C23H27BrO4 [P1, no. 1]; r²SCAN+rVV10; elastic stiffness constant C11: 18.9 GPa; elastic stiffness constant C12: 10.6 GPa; elastic stiffness constant C13: 6.9 GPa; elastic stiffness constant C22: 20.4 GPa; elastic stiffness constant C23: 8.1 GPa; elastic stiffness constant C33: 19.5 GPa
SnRh2Ca8 [C2/m, no. 12]; DFT (r2SCAN); formation energy from the elements: -0.36 eV atom⁻¹
ScRh4Zn3 [R-3m]; DFT (r2SCAN); dNN(Rh–Zn): 2.56 Å; dNN(Sc–Rh): 2.65 Å
AlMg2Si [P21/m, no. 11]; DFT (r2SCAN); average volume per atom: 19.0 Å3/atom
InCu4Ge [F-43m, no. 216]; DFT (r2SCAN) (remark: metallic, and in good metals electrons carry most of the heat); Pugh's ductility index (B/G): 3.02; P-wave velocity VP: 4.45 km/s; transverse elastic wave velocity vt: 2.13 km/s; mean acoustic wave velocity: 2.40 km/s; T_Debye: 295 K; glass limit of κ_lat: 0.83 W/(m·K)
Cr2CaO7 [P21, no. 4]; DFT (r2SCAN); mean Bader basin volume V_Bader of Ca: 11.9 Å3; mean Bader basin volume V_Bader of Cr: 7.4 Å3; mean Bader basin volume V_Bader of O: 18.4 Å3
CaSrNa2Cl6 [R3, no. 146]; r²SCAN+rVV10; VB1–VB2 splitting: 0.00 eV
Co3GdO6 [C2/m, no. 12]; r²SCAN+U; electron DOS effective mass: 3.1 m0; conduction-band effective DOS at 300 K: 1.4e+20 cm⁻³; spacing of the two lowest conduction bands in the spin channel of the CBM: 0.11 eV; energy separation to the opposite-spin conduction band minimum: 0.01 eV; mh*: 2.9 m0; valence-band density-of-states effective mass: 7.2 m0